Calculated properties

monoclinic HfO<sub>2</sub> (P2<sub>1</sub>/c), Co<sub>Hf</sub> center, N↑ − N↓ equivalent to 5 μB at q = 0 and 4 μB at q = -1 | hybrid DFT (HSE06) (remark: the same atoms are lower as another defect) | mass-weighted structural difference ΔQ = (Σ m<sub>i</sub> ΔR_i²)^½ between charge states 0 and -1 3.28 amu^½ Å | maximum atomic displacement between charge states 0 and -1 0.25 angstrom